[vdW-DF3-opt2] Ti₄CN₃ [Cmmm]: density of states within about 0.2 eV of the Fermi level = 0.372 states/eV per atom
[HSE06 hybrid DFT] Ba₂Cu₂In [Immm]: density of states within about 0.2 eV of the Fermi level = 0.600 states/eV per atom
[r²SCAN+SOC] VFe₂Si [Fm3̄m], external pressure of 7.5 GPa: density of states within about 0.2 eV of the Fermi level = 0.776 states/eV per atom, largest spin moment on one atom = 0.642 μB, largest orbital moment on one atom, in size = 0.008 μB
[DFT-LDA] InGaPSb [P3m1], (0001) biaxial strain, ε = -1%: density of states within about 0.2 eV of the Fermi level = 0.169 states/eV per atom, mean Fermi velocity = 3.441 10⁵ m/s
[optB88-vdW] NiCu₃Ag₂ [P3̄m1]: density of states within about 0.2 eV of the Fermi level = 0.477 states/eV per atom
[DFT (PBEsol)] In₃BAs₃Sb [Pmm2]: density of states within about 0.2 eV of the Fermi level = 0.115 states/eV per atom, shear modulus (Hill average) = 23.95 GPa, Young's modulus (Hill average) = 63.12 GPa, Poisson's ratio (Hill average) = 0.318, Vickers hardness (empirical estimate) = 3.617 GPa, longitudinal speed of sound in a polycrystal = 3.929 km/s
[DFT-LDA] TiSeTe [P3m1], on the lattice of MnSeTe: density of states within about 0.2 eV of the Fermi level = 0.455 states/eV per atom, mean Fermi velocity = 2.507 10⁵ m/s
[HSE06 hybrid DFT] LaYAuZn [F4̄3m]: density of states within about 0.2 eV of the Fermi level = 0.609 states/eV per atom, mean Fermi velocity = 5.118 10⁵ m/s
[AM05] RbNiSe₂ [I4̄m2]: density of states within about 0.2 eV of the Fermi level = 0.735 states/eV per atom, mean Fermi velocity = 3.742 10⁵ m/s
[AM05] Mn₂AlPb [I4mm], constrained to the Mn₂AlGe lattice: density of states within about 0.2 eV of the Fermi level = 0.611 states/eV per atom, mean Fermi velocity = 2.053 10⁵ m/s
[TM] ZnTaN₂ [I4₁/amd], constrained to the MgTaN₂ lattice: density of states within about 0.2 eV of the Fermi level = 0.229 states/eV per atom
[rev-vdW-DF2] TiNb₃C₂N₂ [P4/mmm]: density of states within about 0.2 eV of the Fermi level = 0.389 states/eV per atom
[LDA+SOC] LaPtAs [P6₃/mmc] (remark: doubtful): density of states within about 0.2 eV of the Fermi level = 0.345 states/eV per atom
[DFT (PBEsol)] Ir₅Al₃ [Cmmm], constrained to the Pt₅Al₃ lattice: density of states within about 0.2 eV of the Fermi level = 0.830 states/eV per atom
[HSEsol] La₃Ga₂ [I4/mmm], (001) biaxial strain, ε = +3%: density of states within about 0.2 eV of the Fermi level = 1.063 states/eV per atom, mean in-plane stress, positive in tension = 1.146 GPa
[HSE06 hybrid DFT] SrZn2Ga3 [P6/mmm]: density of states within about 0.2 eV of the Fermi level = 0.335 states/eV per atom